| crystal | space group | case | method | result | measured |
|---|---|---|---|---|---|
| Y2MnZrS6 | R3 | - | HSE06 hybrid DFT | formation energy from the elements -1.88 eV atom⁻¹ | - |
| bct elemental tin | I4/mmm | - | SevenNet-l3i5 (machine-learned potential) | Hill-averaged shear modulus G_H 2.85 GPa; aggregate Young's modulus Y (VRH) 8.38 GPa; elastic stiffness constant C11 44.47 GPa; elastic stiffness constant C12 44.16 GPa; elastic stiffness constant C13 43.06 GPa; elastic stiffness constant C33 61.39 GPa | Sn (tetragonal (white tin), I41/amd): Young's modulus = 53 GPa; Sn (β-Sn (white), I41/amd): shear modulus = 19.9 GPa |
| C6H9BrN2Se2 | C2/c | on the lattice of C6H9BrN2S2 | HSE06+D3 | calculated E_gap 3.33 eV | - |
| TiPdS2 | P-6m2 | - | HSE06 hybrid DFT | average volume per atom 17.8 A^3/atom | - |